pristine InP (110) facet, surface In atom (bonded to 3 P, and to O of the adsorbate; 0.4 Å below the adsorbate-free surface's top heavy atom) beside intact adsorbed RuO4, coverage 0.68 per nm² by r2SCAN+rVV10 (remark: partly dissociated, with a bond stretched by over 18%; at best metastable, as a reacted form is lower) → minimum In–P bond length 2.54 Å, max. In-P bond distance 2.55 Å, In–O bond length to the adsorbate 2.17 Å